{"formula": "Mg2Cd2Hg2Te5S", "sg": "No. 5", "xc": "DFT (PBEsol)", "CBM effective mass [m₀]": 0.06}
{"formula": "Li3PSSe3", "sg": "No. 8", "xc": "HSE06 hybrid DFT", "volume [Å^3/atom]": 22.1}
{"formula": "Sn3PbSi2", "sg": "No. 44", "case": "+3.6% biaxial strain in the (100) plane", "xc": "r2SCAN meta-GGA", "lowest zone-centre optic mode frequency (negative when imaginary) [1/cm]": 34.75}
{"formula": "purple gold (AuAl2)", "case": "-1.5% biaxial strain in the (111) plane", "xc": "PET-OMat-S (machine-learned potential)", "remark": "without LO-TO splitting", "highest optical phonon frequency at Γ [1/cm]": 251}